At the r2SCAN+rVV10 level, a C atom (in a molecule with no bond to the surface; bonded to H, 2 C and Ru; one of 8 alike) of intact adsorbed Ru(EtCp)2 on amorphous InGaZnO4 with 6.9 OH per nm² (coverage 0.86 per nm²) (remark: one small patch, and a learned potential made the glass; the surface is metastable, as it has a lower form) shows a bond length C-H of 1.08 Å, a shortest bond length C-C of 1.43 Å, a longest bond length C-C of 1.44 Å, a bond length C-Ru of 2.19 Å and a height above the adsorbate-free surface's top heavy atom of 0.5 Å.
At the r2SCAN ΔSCF on r2SCAN+rVV10 geometries level, a C atom (in C12H34HfN4; bonded to 3 H and N; C-N 1.45 Å) of reacted Hf(NEtMe)4 (turned into C12H34HfN4 (with H2 from the slab, on O)) on hydroxylated α-cristobalite SiO2(101) (single silanols, 4.9 OH/nm²) (areal coverage of 0.61 per square nanometer) (remark: not checked against measurements; other products may be lower) shows a core-level C 1s binding-energy shift (relative to C bonded to 3 H and N in gaseous Hf(NEtMe)4) of 1.37 eV, an initial-state part of the C 1s shift (relative to C bonded to 3 H and N in gaseous Hf(NEtMe)4) of 1.87 eV and a final-state (screening) part of the C 1s shift (relative to C bonded to 3 H and N in gaseous Hf(NEtMe)4) of -0.50 eV.